First-principles data

crystal	symmetry	system	functional	dNN(S–Bi) at q = 0 [Å]	off-center displacement of S (charge state 0) [Å]
Bi₃SbTe₆	R3̄m	point defect S(Te), ordered alloy, Wyckoff position 6c coordinated by 3 Bi atoms at 3.07 Å on average	DD-RSH-CAM	2.74	0.51
α-Bi₂Te₃	-	point defect S(Te), Wyckoff 6c, local environment 3 × Bi and 2 × Te, avg. neighbor distance 3.36 Å	r2SCAN+rVV10	2.77	0.44